- monoclinic HfO2 [P2_1/c, no. 14], tantalum–calcium defect pair (Ta_Hf–Ca_Hf), charge 0, spin 1/2, about C1 symmetry, nucleus: Hf with 7 O at 2.02 to 2.36 Å, 2.04 Å from the atom with the most spin: DD-PBE0 on HSE06 geometries (remark: this charge is never the stable one) net unpaired spin inside the atomic Voronoi polyhedron -0.015 electrons